Mg3BeO4 [P1] by HSE06 hybrid DFT => calculated least direct gap 6.23 eV, density 3.44 g/cm³
Zr2CuO5 [P-1, triclinic] by r2SCAN meta-GGA => density 5.97 g/cm³, energy above competing phases 41 meV/atom, cohesive energy 6.64 eV/atom
Fe7Ge [C2/m, monoclinic] by r2SCAN+rVV10 => volume 11.8 Å³/atom
TaFe2Ca2N5 [C2, monoclinic] by HSE06 hybrid DFT => volume 11.8 Å³/atom
Ni8Fe4Th [I4/mmm, tetragonal] by r2SCAN with spin-orbit coupling, self-consistent => self-consistent anisotropy constant K in r2SCAN 0.77 MJ/m³, self-consistent anisotropy energy per magnetic atom in r2SCAN 0.065 meV
GaRh4Fe3 [P42/mmc, tetragonal] by r2SCAN meta-GGA => density 10.05 g/cm³, energy above competing phases 10 meV/atom, cohesive energy 5.21 eV/atom, states at Fermi level 0.59 per eV per atom
ZnCoZr3 [P4mm, tetragonal], no spin by r2SCAN meta-GGA => volume 18.4 Å³/atom
Ru2CuO6 [Pbcn, orthorhombic] by r2SCAN+U => bulk modulus 159 GPa
ZnCrF4 [P21/c] by r2SCAN+U => density 4.37 g/cm³, energy above competing phases 38 meV/atom
Al2BiO5 [P21, monoclinic] by r2SCAN+rVV10 => density 5.39 g/cm³, energy above competing phases 174 meV/atom, cohesive energy 5.41 eV/atom
MnRbO2 [I-42d, tetragonal] by r2SCAN+U => density 4.23 g/cm³, energy above competing phases 138 meV/atom, states at Fermi level 0.34 per eV per atom
Cr2MnO4 [Fd-3m, cubic] by r2SCAN+U => net magnetic moment 0.14 μB/atom; vs measured: saturation moment per atom = 0.171 μB (spinel, 4 K)